Calculated properties

Compound, System, Functional, Remark, "C 1s binding energy (referenced to the vacuum level of the adsorbate-free surface, calibrated to one measured line) [eV]"
amorphous HfO2 surface with F at an areal density of 6.7 atoms/nm², "C atom (bonded to 3 H and N; one of 6 alike) of intact adsorbed HfCp(NMe2)3, areal coverage of 0.84 per square nanometer", HSE06 ΔSCF on r2SCAN+rVV10 geometries, "its lab check passed, but had no case like this; one small patch, and a learned potential made the glass; the surface is metastable, as it has a lower form", 291.17